Simulation summary

hybrid DFT (HSE06) run on TbHg [Pm-3m] finished: net magnetic moment μ = 3.34 μB per atom
PBEsol+DMFT run on MgRuIrGe [F-43m] finished: largest persistent d-electron local moment in the paramagnet = 0.070 μ_B, largest instantaneous d-shell moment m_inst = 1.365 μ_B, QP mass enhancement = 1.100